{"formula": "ordered Al₀.₅In₀.₅GaNAs", "sg": "#25", "case": "superlattice with 1/1 periodicity", "xc": "MACE-MPA-0 (machine-learned potential)", "remark": "doubtful: it relaxed to a cell whose proportions differ from the given one's by over 8%", "compression modulus [GPa]": 81}
{"formula": "Pd-Pt-Au compound PdPtAu₂", "sg": "#187", "case": "superlattice with 1/1 periodicity", "xc": "LDA", "compression modulus [GPa]": 227}
{"formula": "Ga3AlSb2As2", "sg": "Pmm2", "case": "2 + 2 superlattice", "xc": "PET-MAD-S 1.6 (machine-learned potential)", "compression modulus [GPa]": 57}
{"formula": "ordered W₀.₅Mo₀.₅SeS", "sg": "#187", "case": "superlattice with 2/2 periodicity", "xc": "rev-vdW-DF2", "compression modulus [GPa]": 53}
{"formula": "nickel tin antimonide (Ni₃Sn₂Sb₂)", "sg": "#8", "xc": "PET-OMat-S (machine-learned potential)", "compression modulus [GPa]": 98}
{"formula": "BaCaAl4Pb2Si2", "sg": "P3m1", "case": "1 + 1 superlattice", "xc": "MACE-MPA-0 (machine-learned potential)", "compression modulus [GPa]": 43}
{"formula": "GeSi₂", "sg": "#141", "xc": "rSCAN", "compression modulus [GPa]": 89}
{"formula": "BeBr2", "sg": "Ibam", "xc": "r2SCAN+rVV10", "compression modulus [GPa]": 12}
{"formula": "ordered Ba₀.₅Sr₀.₅Cl₂", "sg": "#123", "case": "superlattice with 1/1 periodicity", "xc": "PET-MAD-S 1.6 (machine-learned potential)", "compression modulus [GPa]": 35}
{"formula": "Ag-Au-Cu-Sn compound AgAuCu₂Sn₂", "sg": "#123", "case": "superlattice with 2/2 periodicity", "xc": "MACE-MPA-0 (machine-learned potential)", "compression modulus [GPa]": 72}
{"formula": "Ir-Ni-Pt-Cu compound IrNiPtCu₃", "sg": "#156", "case": "superlattice with 1/1 periodicity", "xc": "SevenNet-0 (machine-learned potential)", "compression modulus [GPa]": 182}
{"formula": "zinc-blende aluminium arsenide", "sg": "#216", "xc": "PBEsol", "compression modulus [GPa]": 72, "measured": "bulk modulus 77 GPa (zincblende)"}
{"formula": "ordered AlAs₀.₅P₀.₅", "sg": "#59", "case": "superlattice with 2/2 periodicity", "xc": "GFN1-xTB (tight binding)", "compression modulus [GPa]": 88}
{"formula": "ordered TaAs₀.₅P₀.₅", "sg": "#44", "xc": "PET-OMat-S (machine-learned potential)", "compression modulus [GPa]": 190}
{"formula": "ordered Mg₀.₂₅Cd₀.₂₅Zn₀.₅Te", "sg": "#156", "case": "superlattice with 1/1 periodicity", "xc": "PET-OMAD-S (machine-learned potential)", "compression modulus [GPa]": 42}
{"formula": "CaSnF₂I₂", "sg": "#99", "xc": "LDA", "compression modulus [GPa]": 33}
{"formula": "NbWAl10", "sg": "P312", "case": "1 + 1 superlattice", "xc": "PET-MAD-S 1.6 (machine-learned potential)", "compression modulus [GPa]": 111}
{"formula": "zinc-blende gallium monophosphide", "sg": "#216", "xc": "PBE", "compression modulus [GPa]": 77, "measured": "bulk modulus 88.8 GPa (single crystal, 300 K, from single-crystal elastic constants)"}
{"formula": "ordered Hf₁.₅Zr₁.₅CN", "sg": "#146", "case": "superlattice with 2/2 periodicity", "xc": "MACE-MPA-0 (machine-learned potential)", "compression modulus [GPa]": 201}
{"formula": "Zr6AlSn", "sg": "Pm-3", "xc": "PET-OMat-S (machine-learned potential)", "compression modulus [GPa]": 93}
{"formula": "ordered Ba₀.₅Sr₀.₅Te₀.₂₅Se₀.₇₅", "sg": "#123", "case": "superlattice with 1/1 periodicity", "xc": "PET-OMat-S (machine-learned potential)", "compression modulus [GPa]": 35}
{"formula": "Co-Pt-Cu compound CoPtCu₂", "sg": "#99", "xc": "EAM (force field)", "compression modulus [GPa]": 150}
{"formula": "Al₃Ga₃Sb₂As₄", "sg": "#6", "case": "superlattice with 1/1 periodicity", "xc": "PET-OMAD-S (machine-learned potential)", "compression modulus [GPa]": 58}
{"formula": "ordered TiTa₀.₅Nb₀.₅Ru₂", "sg": "#123", "case": "superlattice with 1/1 periodicity", "xc": "MACE-MPA-0 (machine-learned potential)", "compression modulus [GPa]": 216}